Relaxed structures from a DFT study of the aqueous cleavage of the Si-O bond of Si(CH3)(OCH3)(CH2OC(O)(C(CH3)(=CH2)))-OCH3 by acid hydrolysis with H3O⁺; 3 further explicit waters

They can include metastable forms and fragments. Learned potentials proposed many of the starting structures.

The products' complex (8 C, 25 H, 8 O and 1 Si atoms, charge +1, singlet), relaxed in B3LYP-D4 in a continuum of water:
42
pbc="F F F"
C -3.683 -0.995 0.942
C -2.545 -1.183 1.633
C -2.442 -1.038 3.126
C -1.286 -1.546 0.927
O -0.205 -1.69 1.496
O -1.403 -1.709 -0.384
C -0.199 -1.984 -1.143
Si 1.012 -0.525 -1.179
C 2.639 -0.8 -0.359
O 1.175 -0.241 -2.808
C 2.15 0.628 -3.4
O 0.991 1.849 1.714
C 2.262 2.54 1.617
O 0.3 0.798 -0.468
O -1.381 0.324 -3.836
O 1.018 -0.086 3.291
O -2.043 1.469 -1.436
H -3.724 -1.103 -0.143
H -4.607 -0.726 1.461
H -1.762 -0.212 3.394
H -3.429 -0.831 3.561
H -2.034 -1.951 3.587
H -0.56 -2.205 -2.155
H 0.285 -2.889 -0.745
H 2.5 -0.974 0.718
H 3.295 0.076 -0.487
H 3.145 -1.678 -0.792
H 2.027 1.66 -3.036
H 3.169 0.282 -3.169
H 2.003 0.611 -4.488
H 2.147 3.34 0.876
H 3.048 1.837 1.311
H 2.481 2.963 2.604
H 0.702 1.436 0.807
H -0.614 1.084 -0.787
H -0.452 0.106 -3.597
H 0.5 -0.751 2.773
H -1.314 0.94 -4.582
H 0.501 0.083 4.095
H 1.01 1.062 2.42
H -1.938 1.09 -2.346
H -2.738 0.938 -1.016
